First-principles data

- monoclinic Pd2AsTe (space group P21/c): PET-OMat-S (machine-learned potential) bulk modulus 85 GPa
- orthorhombic Nb-W-Pt-Al compound Nb5WPtAl (space group Pmm2): GGA-PBEsol near-Fermi-level density of states (DOS, window half-width ≈ 0.4 eV) 1.131 states/eV per atom, W6PtAl–Nb6PtAl mixing energy (Pm-3 endmembers as reference) 14.83 meV/atom
- tetragonal Zr2PdS4 (zirconium palladium sulfide) (space group I41/amd), B_S center, on 1 of 16 sublattice sites: SOGGA (remark: doubtful: it includes the strain energy of another functional's geometry) ΔE_sub 4.4 eV
- tetragonal MnGaGe (manganese gallium germanide) (space group P4/nmm), Hf_Mn center, on 1 of 8 sublattice sites: PBEsol+DMFT largest lasting magnetic moment of any d shell in the paramagnetic regime 2.582 μ_B, max. d-shell μ_inst 3.005 μ_B
- SnGe5Si2 (space group Pm), neutral Si-on-Sn antisite, 32-atom cell, from the pure elements: LDA (remark: doubtful: it includes the strain energy of another functional's geometry) formation energy E_f -0.3 eV
- hexagonal Y3Sc2Sb3 (yttrium scandium antimonide) (space group P63/mcm): PET-MAD-S 1.6 (machine-learned potential) heat of formation -1.1 eV per atom
- trigonal NbW2AlN4 (niobium tungsten aluminum nitride) (space group P3m1), (11-20) facet, 6.0 Å thick film: HSE theoretical band gap E_g 0.4 eV
- monoclinic LaYCu2S2Te2 (space group Pc): GGA-PBEsol electron effective mass 0.33 mₑ
- TeAs2 (space group P-3m1): r2SCAN+D3(BJ) cell parameter a 3.937 angstrom, c-axis length 16.18 angstrom
- AuAgIn (space group P4/nmm), (001) surface, 8.7 Å film: HSE near-Fermi-level density of states (DOS, window half-width ≈ 0.2 eV) 0.257 states/eV per atom
- ZrPt2S2Te4 (space group P3m1), neutral Te-on-Zr antisite, 36-atom cell, from the pure elements: MS0 (remark: doubtful: it includes the strain energy of another functional's geometry) formation energy E_f 3.8 eV
- tetragonal strontium titanium trioxide, Nb_Ti center, on 1 of 8 sublattice sites: BLYP (remark: doubtful) total spin moment per cell 0.041 μ_B, highest spin magnetic moment among all atomic sites 0.006 μ_B